Computed values

[LAK on r2SCAN geometries] a-InGaZnO4 obtained at a quenching rate of 270 K ps⁻¹, Zn atom (bonded to 4 O at 1.91 to 2.14 Å), undefected host, quenched structure no. 2 (remark: such values missed their lab check; a learned potential made the glass; the sign means little, as η is near 1): nuclear quadrupole coupling constant C_Q of ⁶⁷Zn = 26.3 MHz